DFT results

With SevenNet-0 (machine-learned potential), we obtain for neutral antisite W on the vanadium sublattice (W_V) in Nb2VWC3 (R3m) (vs. pure elements, 28 atoms/cell) an E_f of 0.2 eV.

With DFT (r2SCAN), we obtain for a neutral Sr monovacancy (VSr) (site 3 of 3) in Sr3CaFe4O12 (Amm2) (vs. pure elements, 40 atoms/cell) an E_f of 8.9 eV.

Calculations on a neutral Zn vacancy in BaCaZnIn (F-43m) (32-atom cell) with DFT (r2SCAN) yield an electronic DOS in a window of about ±0.4 eV centered on the Fermi energy of 0.720 states/eV per atom.

With DFT (r2SCAN), we obtain for the (11-20) surface of RuIrPd (P3m1) (4.1 Å film) an electronic DOS in a window of about ±0.2 eV centered on the Fermi energy of 1.375 states/eV per atom.

With HISS, we obtain for Sc2BiSbO8 (Cmmm) an electron effective mass of 0.36 m₀.

With hybrid DFT (HSE06), we obtain for a nanosheet of OsO2Cl2 an E_vac − E_F of 7.7 eV.

Calculations on a nanosheet of Hf2VS4Se2 (C2/m) (1-layer) with HSE06+D3(BJ) (remark: doubtful) yield a calculated electronic band gap of 0.6 eV.

Calculations on the (11-20) facet of Cs2PtF6 (P-3m1) (12.4 Å thick layer) with hybrid DFT (HSE06) yield a surface energy of 0.3 J/m^2.

With DFT (r2SCAN), we obtain for Ti2Ta4Nb (P-1) an atomic volume of 18 Å3/atom.

Calculations on Ca-site Ta (TaCa) in CaWO4 (C2/c) (substitution level 1/4) with DFT (r2SCAN) yield a cell parameter a of 7.286 Å, a b-axis length of 10.86 Å, a c-axis length of 5.102 Å, a mean distance between the dopant and its 8 nearest neighbours of 2.139 Å and a per-atom volume change ΔV/V_0 of -9.752 %.

With OFR2, we obtain for neutral antisite Si on the Ni sublattice (SiNi) in ScRuNiSi2 (I-4m2) (simulation box of 25 atoms) an electronic DOS in a window of about ±0.4 eV centered on the Fermi energy of 0.504 states/eV per atom.

Calculations on In8TeSeS2 (Cm) with DFT (PBEsol) yield an electronic DOS in a window of about ±0.4 eV centered on the Fermi energy of 0.314 states/eV per atom and an energy of mixing ΔE_mix (reference states: In4TeS and In4SeS, both in space group C2/m) of 4.176 meV per atom.